Simulation summary

- low-temperature quartz SiO2(0001) with 9.7 F per nm², etch step (*O)SiF3 + F(g) → *O• + SiF4(g) (F• breaking the last Si-O back bond, from the Si side; once the site has reacted with 1 HF), A = 1.44 nm² per surface cell: HSE06-D3(BJ)//r²SCAN+rVV10 with a ωB97M-V cluster correction (remark: not checked against measurements) adsorption energy before reaction (negative if bound) -0.02 eV, reaction energy (from the separated reactants to the separated products) -0.49 eV, reaction energy (from the separated reactants to the adsorbed products, before desorption) -0.90 eV, desorption energy of the gaseous product 0.40 eV